Calculated properties

We ran r²SCAN+rVV10//rev-vdW-DF2 on the reaction Ru(EtCp)(dmpd)* → Ru(CH3C(CH)CHC(CH2)CH3)(EtCp)* + H* on Ru(0001) precovered with 1.3 (EtCp) per nm² (1.59 nm² cell, dmpd: 2,4-dimethylpentadienyl) (remark: the same calculation in rev-vdW-DF2 missed its lab check on clean surfaces' barriers; the barrier may be too high, as the path starts above the reactants' lowest state; any barrier to entering the layer is left out) and found that its TS energy vs. gas-phase reactant is -0.83 eV.
We ran r²SCAN+rVV10//rev-vdW-DF2 on the dissociation of adsorbed HCOOH into adsorbed COOH and H on Mo(110) with 1.7 preadsorbed ethylbenzene molecules per nm² (1.75 nm² cell, PhEt: ethylbenzene) (remark: the same calculation in rev-vdW-DF2 missed its lab check on clean surfaces' barriers; the barrier may be too high, as the path starts above the reactants' lowest state; the search may have missed a lower arrangement of the layer; any barrier to entering the layer is left out) and found that its TS energy vs. gas-phase reactant is -1.53 eV.